| Compound | Symmetry | Functional | Mean interband ε2 from 800 to 2500 nm |
|---|---|---|---|
| AlGa4In3Sr2 | P-4m2 | r2SCAN meta-GGA | 24 |
| In2Nb3S6 | R32 | r²SCAN+rVV10 | 3.6 |
| SnAuPdRh | Pmmm | r2SCAN meta-GGA | 53 |
| Pt5Ta | Cmmm | r2SCAN meta-GGA | 36 |
| IrLaBN | P4/nmm | r2SCAN meta-GGA | 8.0 |
| Al2GaRuSc3Ge2 | Amm2 | r2SCAN meta-GGA | 20 |
| Ru2MnTa | P4/mmm | r2SCAN meta-GGA | 29 |
| BiAu2Pd3 | P-3m1 | r2SCAN meta-GGA | 32 |
| SrRh6SiSb3 | P-6m2 | r2SCAN meta-GGA | 27 |
| cubic TbH2 | - | r2SCAN meta-GGA | 0.00 |
| Au4Ag4Pd3 | Immm | r2SCAN meta-GGA | 18 |
| Ti3RhP2 | P-4m2 | r2SCAN meta-GGA | 44 |
| Zr3Al2 | P4/mbm | r2SCAN meta-GGA | 23 |
| Pd5Mg3 | Cmmm | r2SCAN meta-GGA | 23 |
| SnAl4Au3Ac2 | P-4m2 | r2SCAN meta-GGA | 29 |
| YRh2IrGa4 | R-3m | r2SCAN meta-GGA | 24 |